Computed values

hexagonal yttrium palladium antimonide Y<sub>2</sub>Pd<sub>6</sub>Sb<sub>3</sub> (space group P-62m, #189)
functional: DFT-r2SCAN
mean imaginary dielectric constant ε₂ due to interband transitions at wavelengths of 800 to 2500 nm: 39

PdRh3Te6 (space group R3)
functional: DFT-r2SCAN
mean imaginary dielectric constant ε₂ due to interband transitions at wavelengths of 800 to 2500 nm: 31

monoclinic intermetallic Ca<sub>2</sub>ZnSn<sub>2</sub> (space group C2/m, #12)
functional: DFT-r2SCAN
mean imaginary dielectric constant ε₂ due to interband transitions at wavelengths of 800 to 2500 nm: 17

LaCuGa6 (space group P4/mmm)
functional: DFT-r2SCAN
mean imaginary dielectric constant ε₂ due to interband transitions at wavelengths of 800 to 2500 nm: 50

tetragonal intermetallic Rh<sub>2</sub>GaSn (space group P4/mmm, #123)
functional: DFT-r2SCAN
mean imaginary dielectric constant ε₂ due to interband transitions at wavelengths of 800 to 2500 nm: 34

tetragonal niobium ruthenium boride Nb<sub>3</sub>Ru<sub>5</sub>B<sub>2</sub> (space group P4/mbm, #127)
functional: DFT-r2SCAN
mean imaginary dielectric constant ε₂ due to interband transitions at wavelengths of 800 to 2500 nm: 17

tetragonal intermetallic Hf<sub>2</sub>Ni<sub>2</sub>Sn (space group P4<sub>2</sub>/mnm, #136)
functional: DFT-r2SCAN
mean imaginary dielectric constant ε₂ due to interband transitions at wavelengths of 800 to 2500 nm: 40

tetragonal intermetallic RuAgSn<sub>4</sub> (space group I4/mcm, #140)
functional: DFT-r2SCAN
mean imaginary dielectric constant ε₂ due to interband transitions at wavelengths of 800 to 2500 nm: 28